DFT results

* diamond cubic Si (Fd-3m), Au on Si's site, charge 0, spin 1/2, about C1 symmetry, nucleus: Si with 3 Si at 2.30 to 2.36 Å and 1 Au at 2.38 Å, 3.95 Å from the atom with the most spin: PBEsol on HSE06 geometries (remark: not the lowest state that a search found; the ground state is unsure; rough, as it's sensitive to the k-mesh; the isotropic part lacks core polarization) ²⁹Si isotropic hyperfine coupling constant 0.78 MHz, axial component b of the ²⁹Si hyperfine tensor (A∥ = a + 2b) -2.17 MHz